Task: estimate the RPBE//r2SCAN+rVV10 result for the reaction Ge2H6(g) → GeH3* + GeH3* (dissociative adsorption; the two halves go to facing atoms of two dimer rows) at whichever two nearby dimer atoms give the lowest path (bare Si and bare Si) on clean Si(001)-(2×1) surface, εxx = εyy = −3.0% (surface cell area 2.22 nm²) (remark: not checked against measurements; a state with two lone dangling bonds may have a lower, spin-polarized form).
Answer: reaction energy with the separated reactants as the zero of energy, to the product -0.97 eV

Q: What does optB88-vdW//rev-vdW-DF2 give for the conversion of Al(N(CH₃)₂)F₂(ad) to Al(N(CH₃)₂)F(ad) + F(ad) on the mixed Al/Ir termination of IrAl(110) (remark: the same calculation in rev-vdW-DF2 missed its lab check)?
A: The forward barrier Ea,fwd, referenced to the adsorbed reactant is 0.90 eV and the ETS − E(gas-phase reactant) is -1.83 eV.

Task: estimate the r2SCAN+rVV10 result for AbA-BcB-CaC-AbA stacked 4-layer WS₂ (site letters run upward through the stack, cations lowercase and anions uppercase) (remark: not checked against measurements).
Answer: layer 1 character of the conduction-band minimum (bottom layer = 1) 100 %, layer 2 character of the conduction-band minimum (bottom layer = 1) 0.00 %, layer 3 character of the conduction-band minimum (bottom layer = 1) 0.00 % and layer 4 character of the conduction-band minimum (bottom layer = 1) 0.00 %

Q: What does transition-state theory on rev-vdW-DF2//r2SCAN+rVV10 give for the reaction AsH2C(CH3)3(g) → AsHC(CH3)3* + H* (dissociative adsorption; AsHC(CH3)3 goes to the In atom and H to the P atom) at two bonded surface atoms (bare In and bare P) on clean InP(110) (1.47 nm² cell) (remark: r2SCAN+rVV10 missed its lab check on barriers)?
A: The log10 of the first-order rate constant in s⁻¹ for barrier crossing from the adsorbed state at 400 °C is 5.5, the log10 of the first-order rate constant in s⁻¹ for barrier crossing from the adsorbed state at 550 °C is 6.9 and the log10 of the first-order rate constant in s⁻¹ for barrier crossing from the adsorbed state at 700 °C is 7.8.